Calculated properties

formula	case	method	remark	result
CaMgSi2O6 (amorphous)	reaction Mg-O + H2O → Mg-OH + H-O of one molecule with one Mg-O bond, at one 1.91 Å bond picked as typical, with the attacked Mg bonded to 4 O, and the leaving O to 1 Si, 1 Mg and 1 Ca at angles of 98° and 142° to the bond	r2SCAN+rVV10	a learned potential made the glass; other bonds change too; the attacked bond doesn't fully break	zero-point energy (ZPE) contribution to the transition state energy, referenced to the isolated molecule and the empty glass 0.09 eV; reaction-energy zero-point correction ΔZPE (free gas and pristine glass as reference) 0.11 eV
hydroxylated wurtzite ZnO(0001) with 5.6×10¹⁴ cm⁻² bridging OH groups	reaction O-ZnEt* + O3 → O-Zn(OOOEt)* (oxidant's insertion; following O-H* + ZnEt2 → O-ZnEt* + C2H6; the grafted Zn is bonded to one O and one OH of the surface), 1.08 nm² cell	r2SCAN+rVV10	the polar slab has an unscreened field	difference in zero-point energy between the transition state and the separated reactants -0.02 eV; change in zero-point energy from the separated reactants to the product 0.16 eV